First-principles data

Compound; Symmetry; Method; vL (polycrystal) [km/s]; Polycrystalline transverse sound velocity [km/s]; θD from the mean sound velocity [K]
ZnIn2; Fm-3m; PET-OMat-S (machine-learned potential); 2.601; 0.961; 111.5
cubic Nb6AlPb; Pm-3; PET-OMAD-S (machine-learned potential); 4.731; 2.215; 283.8